Task: estimate the GGA-PBEsol result for Mn2/MoS2 monolayer, freestanding, with 1 in 16 top S atoms vacant (lowest form found, unreacted with the surface) (remark: the same calculation in r2SCAN+rVV10 missed its lab check; the flat form isn't level).
Answer: per-atom atomisation energy of the adsorbed cluster into gas-phase atoms, leaving the clean slab 2.92 eV

Q: What does HSE06+D3(BJ)//r2SCAN+rVV10 give for Al_2/SiO2(101) (α-cristobalite, 2.4 OSiMe3 nm⁻², 2.4 OH nm⁻²) (lowest form found, unreacted with the surface) (remark: the same calculation in r2SCAN+rVV10 missed its lab check; may include a change of the surface itself; an atom lies within the surface)?
A: The per-atom atomisation energy of the adsorbed cluster into gas-phase atoms, leaving the clean slab is 1.23 eV.